We ran LAK on r2SCAN geometries on an O atom (bonded to 1 In and 2 Ga; 1.99 Å from the defect) at interstitial H (charge -1; as a hydroxyl; nearest metals Ga at 2.5 Å, Ga at 2.6 Å, In at 2.7 Å, In at 3.2 Å and Ga at 3.2 Å) in a-In-Ga-O (cation ratio In:Ga = 1:2) (remark: such values missed their lab check; a learned potential made the glass; metals trap two of the electrons, and in HSE06 such forms are almost never as stable as charge +1) and found that its ¹⁷O quadrupole coupling constant (C_Q) is -4.76 MHz.
We ran DFT-r2SCAN on rhodium at an interstitial site (Rhᵢ) in m-hafnium oxide (ground-state structure at each charge state q) (remark: not checked against measurements) and found that its algebraically smallest eigenvalue of P_ij, the elastic dipole tensor, in the -1 charge state with E_F at the valence-band edge (positive if the crystal expands) is 6.9 eV, its intermediate principal value of the elastic dipole tensor (positive = expansive) for charge state -1, Fermi level at the VBM is 14.8 eV and its largest elastic dipole eigenvalue at charge -1, Fermi energy at the valence-band maximum (positive if the lattice expands) is 19.1 eV.
When an O atom (bonded to 3 Ga; 2.60 Å from the defect) at interstitial H (charge -1; as H on metal; nearest metals Zn at 1.6 Å, Zn at 1.7 Å, Ga at 3.2 Å, Ga at 3.2 Å and Ga at 3.5 Å) in a-Ga-Zn-O (cation ratio Ga:Zn = 1:1) is calculated with DFT-r2SCAN (remark: not checked against measurements; a learned potential made the glass; usually not the lowest form at this charge; includes a lasting rearrangement of the glass; without the cell's charged background, about 0.2 eV higher per unit of positive charge; with the core hole its sign may differ), the initial-state O 1s binding energy relative to the average for oxygen in the defect-free film is 0.45 eV and the defect-induced initial-state shift in the O 1s binding energy of the same atom is -0.21 eV.
We ran HSE06 on r2SCAN+rVV10 geometries on a bilayer of SnSSe (S-Sn-Se from the bottom) on ZrSe2 in AbC AbC stacking (sites lettered from the bottom, anions in capitals, strained to a common lattice) (remark: not checked against measurements) and found that its valence band maximum at the Γ point with respect to the top-surface vacuum level is -5.862 eV, its projected weight of the highest-energy valence band state on layer 1 from the bottom is 100 %, its projected weight of the highest-energy valence band state on layer 2 from the bottom is 0.00 %, its CBM at M vs. vacuum (top surface) is -4.970 eV, its contribution of layer 1 from the bottom to the conduction band minimum is 32 % and its contribution of layer 2 from the bottom to the conduction band minimum is 68 %.
When one Cl atom replacing one O atom in amorphous Ga-Zn oxide (Ga:Zn atomic ratio 5:1) (O site, first coordination shell in the undefected structure: 3 Ga at 1.79, 1.88, 1.91 Å) is calculated with HSE06 (relaxed in HSE06) (remark: a learned potential made the glass; not checked against measurements; one site in one model; the ion has left its site, so it's more like an interstitial near a neutral vacancy), the (1+/1-) thermodynamic transition level below the conduction band edge is 0.73 eV.
When Hf₀.₇₅Zr₀.₂₅O₂ (Pbcn, SG 60) with calcium at 3.12% of cation sites, charge neutrality being kept by oxygen vacancies at 1.56% of oxygen sites (unstressed, disorder represented by a single Hf₂₃Zr₈CaO₆₃ quasirandom cell) is calculated with DFT-r2SCAN (remark: not checked against measurements), the energy relative to the polar o-phase (Pca2_1) is 54.9 meV per formula unit.
We ran rev-vdW-DF2//r2SCAN+rVV10 on the reaction Te(C2H5)2(g) → TeC2H5* + C2H5* (dissociative adsorption; TeC2H5 goes to the Sb atom and C2H5 to the Ga atom) at two bonded surface atoms (bare Ga and bare Sb) on GaSb(110) surface without adsorbates (1.58 nm² slab cell) (remark: r2SCAN+rVV10 missed its lab check on barriers) and found that its activation energy with respect to the adsorbed reactant is 1.50 eV, its E_TS relative to separated reactants is 0.30 eV and its E_a,rev is 0.86 eV.
When an isolated Si adatom on the clean, W-terminated WC(0001) surface is calculated with transition-state theory on r2SCAN+rVV10 (remark: this method missed its lab check on barriers), the surface-diffusion hop rate per path, lowest-barrier direction, 25 °C is 1.6e+06 s⁻¹, the surface-diffusion hop rate per path, lowest-barrier direction, 100 °C is 3.1e+07 s⁻¹, the surface-diffusion hop rate per path, lowest-barrier direction, 250 °C is 9.1e+08 s⁻¹ and the surface-diffusion hop rate per path, lowest-barrier direction, 400 °C is 6e+09 s⁻¹.
When Sr-site co-substituted SrHfO₃ perovskite (1 Bi + 1 Li, 8-f.u. cell) (most stable of the arrangements considered, mechanically free, symmetry Pm, pseudocubic a, b, c from shortest to longest) is calculated with DFT-PBEsol (remark: not checked against measurements), the lattice parameter a is 4.048 Å, the cell parameter along the b axis is 4.055 Å, the unit cell parameter c is 4.079 Å, the volume per formula unit is 66.97 Å³, the ⟨B–X–B⟩ angle (B = octahedral cation, X = bridging anion) is 154.5 deg and the max. cell-angle deviation from 90° is 0.7 deg.
We ran HISS on V_O with added S near the a-HfO₂/a-SiO₂ interface (1.2 Å into the a-HfO₂ from interface 1) (remark: one site in one model; shallow levels aren't counted; the passivant doesn't stay bonded at the defect; the defect moves or rebonds away from this site; includes a wider rearrangement of the stack; a more oxidized form may be more stable) and found that its stable defect charge at E_F − E_V = 0, with E_V that of a-HfO₂ is 6 e and its most stable charge state when E_F lies at the CBM of a-HfO₂ is 0.00 e.
We ran DFT-r2SCAN on Clᵢ migration in TiC (titanium carbide) [Fm3̄m] (kick-out configuration with Cl in place of C at the energy minimum, taken at the highest saddle for 3D migration, with 4 Ti and 2 C around Cl and host C away from the lattice positions) and found that its Bader charge on Cl is -0.82 e and its volume of the Cl atom's Bader basin is 17.0 Å³.
We ran HSE06-D3(BJ)//r2SCAN+rVV10 on the ligand transfer F* + AlCl2(CH3) → Cl* + AlFCl(CH3), which hands Cl to a top Zr atom (originally bonded to 6 F) on (1̄11)-oriented β-ZrF₄ surface (lateral cell area of 1.80 nm²) (remark: not checked against measurements) and found that its adsorption energy before reaction (negative if bound) is -1.62 eV, its ΔE_r from isolated reactants to desorbed products is 0.03 eV, its ΔE_rxn (separated reactants → adsorbed products, before desorption) is -1.33 eV and its product desorption energy is 1.36 eV.